Germanium diffusing interstitially in θ-aluminum oxide (q = 0) was studied in r2SCAN meta-GGA, where its migration barrier (along [0 1 0]) equals 0.40 eV and its upper bound on the migration barrier (within the (1 0 0) plane) equals 3.03 eV.
Argon diffusing interstitially in zincblende boron arsenide (q = 0) was studied in RPA+ on r2SCAN's orbitals (remark: this method missed its lab check), where its migration barrier (in all three dimensions) equals 1.66 eV.
Nitrogen diffusing interstitially in bulk 2H-molybdenum disulphide (q = -1) was studied in CCSD(T) embedded in RPA+ (remark: The program warned of gap_may_close; The region's orbitals weren't clearly set apart from the rest in both structures, so the two regions may not be alike; The program warned of embedding_orbital_count_uncertain and gap_may_close; this method missed its lab check), where its migration barrier (within the (0 0 1) plane) equals 2.54 eV.
Mg migration by the interstitial mechanism in Si3N4 (β-phase, charge +2) was studied in HSE06 hybrid DFT (remark: this method missed its lab check), where its migration barrier (along [0 0 1]) equals 0.10 eV.